Calculations on Ca2 S1 Se1 (R-3m, #166) (+0.75% biaxial strain in the (0001) plane) with r²SCANh yield a theoretical direct gap Eg,dir of 4.074 eV.
Calculations on SnTaNbO6 (tin tantalum niobium oxide) (Cm, #8) with Hartree-Fock (remark: doubtful: it relaxed to a cell whose proportions differ from the given one's by over 8%) yield a minimum optical phonon frequency ω_min at the Γ point (imaginary modes negative) of -78.55 cm^-1.
Calculations on C1 N2 Ti6 Zr3 (C2/m, #12) with PBEsol yield a V/N of 14.9 Å³/atom.
Calculations on BaCaZn2Ge2 (barium calcium zinc germanide) (P-3m1, #164) with PET-OMat-S (machine-learned potential) (remark: without LO-TO splitting) yield a maximum zone-center phonon frequency (no LO-TO splitting) of 200 cm^-1.
Calculations on BaLu2S4 (barium lutetium sulfide) (Fd-3m, #227) with HSE06 yield a theoretical band gap of 3.48 eV.
With r²SCAN, we obtain for intermetallic TiNb5W2Al4 (I4mm, #107) a mean density of states in a window of roughly ±0.4 eV centred on EF of 0.680 states/eV per atom.
Calculations on Ga2AlP3 (gallium aluminum phosphide) (C222_1, #20) with LDA yield a V/N of 19.8 Å³/atom.
Calculations on NaGeSb (P63mc) (-1% biaxial strain in the (0001) plane) with vdW-DF-cx yield a V/N of 27.9 Å³/atom.
Calculations on Ag3In2GaO6 (silver indium gallium oxide) (C2/m, #12) with PBEsol yield a bulk modulus K of 133 GPa.
With SevenNet-l3i5 (machine-learned potential), we obtain for Be1 S3 Se1 Zn3 (R3m, #160) an E_form of -0.79 eV atom⁻¹.
Calculations on Ag2 B1 Sc1 Se4 (I-4, #82) with MACE-MPA-0 (machine-learned potential) yield a VRH shear modulus G of 11.61 GPa, an E_VRH of 32.48 GPa, a single-crystal elastic constant C11 of 61.21 GPa, a single-crystal elastic constant C12 of 48.00 GPa, a single-crystal elastic constant C13 of 46.82 GPa and a single-crystal elastic constant C33 of 77.32 GPa.
Calculations on intermetallic RuNiCuAl3 (Amm2, #38) with MACE-MPA-0 (machine-learned potential) yield a minimum optical phonon frequency ω_min at the Γ point (imaginary modes negative) of 103.5 cm^-1.
Calculations on intermetallic Ag4Hg (Immm, #71) with HSE06 yield a V/N of 18.5 Å³/atom.
Calculations on ZrPtZn (Cmcm) with r²SCAN yield a λ of 0.755 and an electron mean free path at 300 K of 4.237 nm.
With r²SCAN, we obtain for Ni2AuZn3 (P4/mmm) (on the lattice of Ni2AuCu3) (remark: without LO-TO splitting) a maximum zone-center phonon frequency (no LO-TO splitting) of 265 cm^-1.
With HLE17, we obtain for SrPbSn2O6 (R3) a reciprocal of the direction-averaged inverse hole effective mass of 1.907 mₑ.
With PBEsol, we obtain for Hf2MoAu (Fm-3m) (remark: without LO-TO splitting) a maximum zone-center phonon frequency (no LO-TO splitting) of 179 cm^-1.
With DD-PBE0+SOC, we obtain for BeMgZn2Te4 (beryllium magnesium zinc telluride) (P-42m, #111) a theoretical band gap of 2.29 eV.
With PBEsol, we obtain for Au2 Hg1 S3 Si1 Te1 (Cm, #8) (+1.5% biaxial strain in the (001) plane) a V/N of 23.7 Å³/atom.
With r²SCAN, we obtain for S1 Se1 Y2 (R3m, #160) a mean density of states in a window of roughly ±0.2 eV centred on EF of 0.136 states/eV per atom, a VRH shear modulus G of 53.97 GPa, an E_VRH of 134.5 GPa, a single-crystal elastic constant C11 of 148.5 GPa, a single-crystal elastic constant C12 of 46.69 GPa and a single-crystal elastic constant C13 of 62.05 GPa.
With PET-OMat-S (machine-learned potential), we obtain for intermetallic Nb2PtPd (P4/mmm, #123) a minimum optical phonon frequency ω_min at the Γ point (imaginary modes negative) of 98.66 cm^-1.
Calculations on Al1 As2 Ga1 In2 P1 Sb1 (Cm, #8) with r²SCAN yield a reciprocal of the direction-averaged inverse hole effective mass of 0.110 mₑ, a max. Γ phonon freq. (computed cell) of 356.2 cm^-1 and a formation energy referenced to the Cm phases of In2GaAlAs3P and In2GaAlSb3P of 21.82 meV atom⁻¹.
With HSE06, we obtain for Hf3B4 (hafnium boride) (Immm, #71) an E_form of -0.91 eV atom⁻¹.
With r²SCAN, we obtain for intermetallic ZnYSn2 (I4/mmm, #139) a V/N of 23.2 Å³/atom.
With r²SCAN+D3(BJ), we obtain for At3 Br1 N4 Sn4 (Fmm2, #42) a mass per unit volume of 7.034 g/cm^3, an average nearest-neighbour interatomic distance of 2.401 Å, a cell parameter a of 7.460 Å, a b of 8.220 Å, a unit-cell parameter c of 19.11 Å and a mean bond length between the Sn site and its 4 nearest neighbours of 2.181 Å.
Calculations on barium carbide (C2/c, #15) with LDA yield a V/N of 21.9 Å³/atom.
With r²SCAN, we obtain for w-boron arsenide an ε(0) of 9.2.
Calculations on AgAuICl (Cm) with HSE06 yield a theoretical direct gap Eg,dir of 3.218 eV.
With PBEsol, we obtain for anticotunnite lithium oxide a minimum optical phonon frequency ω_min at the Γ point (imaginary modes negative) of 161.1 cm^-1.
With PBEsol, we obtain for Ca2ZnSnN (calcium zinc tin nitride) (P4/mmm, #123) an E_form of -0.61 eV atom⁻¹.
Calculations on GaAl2P3 (gallium aluminum phosphide) (I-4m2, #119) (-1.2% uniaxial strain along [001]) with r²SCAN yield a V/N of 20.3 Å³/atom.
Calculations on Ag2 Ga2 S3 Te1 (C2, #5) with PET-OMat-S (machine-learned potential) (remark: without LO-TO splitting) yield a maximum zone-center phonon frequency (no LO-TO splitting) of 316 cm^-1.